Computed values

## monoclinic HfO2 (P21/c), Mg on Hf's site next to Y on Hf's site
HSE06 results
remark: the host may rearrange around Mg_Hf(+1)
E_bind (positive if bound) for Mg_Hf⁺¹ + Y_Hf⁻¹ → (Mg_Hf-Y_Hf)⁰: 0.68 eV